{"compound": "elemental silver (Ag)", "space_group": "No. 225", "system": "In_Ag–Zn_Ag defect pair, separated by 3.01 Å, their lattice sites by 2.90 Å, 4 host atoms adjacent to both, 108-site supercell", "method": "r2SCAN meta-GGA", "d_min(Zn-Ag) [Å]": 2.79, "displacement of Zn from the ideal lattice site [Å]": 0.10}